Simulation summary

| formula | case | functional | remark | result |
|---|---|---|---|---|
| near-interface Ga dangling bond backed by three N, SiO2 on the polar faces of Al0.25Ga0.75N | 0.6 Å into the Al0.25Ga0.75N from interface 1, the metal face, (0001), of Al0.25Ga0.75N against SiO2, total charge 0, reaction: among the atoms of Ga• + H2O, a step that breaks Ga-O and O-H and forms Al-O, Ga-H, Ga-O and Ga-O | HISS | one path at one site in one model; a more direct path may be much lower; an end point may not be fully relaxed; may include a change elsewhere in the stack; more than one step, with one saddle converged; no saddle lies above both ends; not checked against measurements | E_TS − E(DB⁰) − E(H2O, gas) 0.41 eV |
| O interstitial near the SiO2/4H-SiC(1-100) interface | 0.0 Å into the 4H-SiC from interface 2, bonded to 2 Si at charge +1, bonded to 2 Si at charge -2 | DFT-HSE06 | one site in one model; the defect moves or rebonds away from this site; this method missed its lab check; includes rebonding | configuration-coordinate difference ΔQ between the 0 and -2 charge states 8.3 amu^½ Å |
| Al1 N1 | nitrogen–hafnium defect pair (N_i–Hf_Al), charge +1, spin 1/2, about C1 symmetry, nucleus: N with 1 N at 1.34 Å, 2 Al at 1.86 to 1.93 Å and 1 Hf at 2.14 Å, part of the defect, 1.34 Å from the atom with the most spin | DFT-HSE06 | - | isotropic part of the nitrogen-14 hyperfine tensor 7.64 MHz; nitrogen-14 anisotropic hyperfine parameter (A∥ − a)/2 15.9 MHz; ¹⁴N NQCC -3.27 MHz; η 0.88; atomic spin population (Voronoi partitioning) 0.271 electrons; site-projected net spin of s character (PAW sphere) 0.006 electrons |
| corundum (Al2O3) | yttrium–silicon defect pair (Y_Al–Si_Al), in the q = -1 charge state | DFT-r2SCAN | such values missed their lab check | initial-state E_B(defective) − E_B(pristine) for O 1s, averaged over 3 atoms 2.0 Å from the defect center -1.99 eV; initial-state E_B(defective) − E_B(pristine) for O 1s, averaged over 3 atoms 2.6 Å from the defect center 0.29 eV; initial-state E_B(defective) − E_B(pristine) for O 1s, averaged over 3 atoms 3.1 Å from the defect center -1.08 eV |